Computed values

trigonal Mg2ZnAs2 in No. 156 by r²SCAN (remark: without LO-TO splitting) → highest zone-center phonon 308 cm⁻¹
tetragonal NaLa5Te8 in No. 82 by HSE06 → lattice thermal conductivity in its best direction at 300 K by the Boltzmann equation in HSE06 1.01 W/(m K)
Ca6Sn2NF in Fm-3m, temperature: 600, bands: hse06, carriers: holes, doping: 19 by AMSET without the carriers' screening of phonons (r2SCAN's bands fitted to HSE06's, with spin-orbit coupling) → Seebeck coefficient with 10¹⁹ holes per cm³ at 600 K by AMSET 255 μV/K, peak power factor with holes at 600 K by AMSET 15.7 μW/(cm K²), peak power factor with holes at 600 K by AMSET along the best axis 15.7 μW/(cm K²), ratio of the best axis's peak power factor with holes at 600 K by AMSET to the worst axis's at that doping 1.0, peak figure of merit with holes at 600 K for an assumed lattice 0.59
T2-MgAl2C2 in P-3m1 by r²SCAN → formation energy -0.2 eV per atom